{"formula": "α-cristobalite SiO2 (101) with silanol number αOH = 4.9 nm⁻² (single silanols)", "case": "surface Si atom (bonded to 4 O; 2.9 Å below the surface's top heavy atom; one of 4 alike)", "xc": "r²SCAN+rVV10", "shortest Si–O bond [Å]": 1.61, "d_max(Si–O) [Å]": 1.62}